Calculated properties

With r²SCAN, we obtain for Al5Ru6W in Cmmm a nearest neighbours (Ru–Al) of 2.58 Å and a nearest neighbours (W–Ru) of 2.60 Å.